Simulation summary

At the MACE-MPA-0 (machine-learned potential) level, RhNiCuAl3 (space group No. 99) shows an average volume per atom of 12.8 Å^3/atom.
According to r2SCAN+D3(BJ)-ATM, AuAlSe2 (space group No. 122) has an average volume per atom of 23.9 Å^3/atom.
At the SevenNet-l3i5 (machine-learned potential) level, MgScCu4 (space group F-43m) (-2% uniaxial strain along [111]) shows an average volume per atom of 14.6 Å^3/atom.
According to r2SCAN+D3(BJ), SiAsS (space group No. 2) (uniaxial [100] strain of -1.2%) has an average volume per atom of 23.0 Å^3/atom.
According to HSE06, RuPt3 (space group No. 123) has an average volume per atom of 14.6 Å^3/atom.
According to HISS, CdFe2SiP (space group No. 107) has an average volume per atom of 13.0 Å^3/atom.
According to PET-OMAD-S (machine-learned potential), CaWSe2O2 (space group No. 80) has an average volume per atom of 19.4 Å^3/atom.
At the MACE-MPA-0 (machine-learned potential) level, rock-salt InSe (space group Fm-3m) shows an average volume per atom of 26.5 Å^3/atom.